MnRhTi2 (P4/mmm)
functional: r²SCAN
cell volume per atom: 14 Å^3/atom

CuHfNaS3 (Cmcm)
functional: r²SCAN
cell volume per atom: 19 Å^3/atom

B4BaF2O6 (P21/c)
functional: r²SCAN
cell volume per atom: 11 Å^3/atom

Al3C3Mo4Sc2 (Cmcm)
functional: r²SCAN
cell volume per atom: 14 Å^3/atom

Li2SrCoO4 (I-42m)
functional: r²SCAN+U
cell volume per atom: 12 Å^3/atom

Na3Pu2Se6Th (C2/m)
functional: r²SCAN+rVV10
cell volume per atom: 27 Å^3/atom

Bi2PdSr (P4/nmm)
functional: r²SCAN+rVV10
cell volume per atom: 28 Å^3/atom

Ir2Sn2Zn3 (P63/mmc)
functional: r²SCAN
cell volume per atom: 18 Å^3/atom